Calculated properties

| Compound | Space group | Functional | Result |
|---|---|---|---|
| TaAuPtNi intermetallic | #119 | r2SCAN+rVV10 | basal-plane ρλ 12.26 10⁻¹⁶ Ω m²; (ρλ)_c 30.04 10⁻¹⁶ Ω m² |
| BaLaCu2Zn2 intermetallic | #164 | hybrid DFT (HSE06) | wavenumber of the lowest-lying optical phonon at the Brillouin zone centre (negative if imaginary) 42.22 1/cm |